| compound | system | theory | remark | core-level Cd 3d binding-energy shift (relative to the perfect crystal) [eV] |
|---|---|---|---|---|
| CdTe | Cl$_{\mathrm{Te}}$–H$_{\mathrm{i}}$ center, charge 0, atom: Cd with 1 H at 1.87 Å, 3 Te at 2.84 to 2.97 Å and 1 Cl at 3.50 Å, 1.9 Å from the defect | PBEsol ΔSCF on r2SCAN geometries | such values missed their lab check, which had only other elements | -0.03 |